1. B2 FeCo in Pm-3m: r2SCAN net magnetization 2.41 μB per atom; vs observed: saturation moment per atom 2.4 μB (nearly complete atomic order)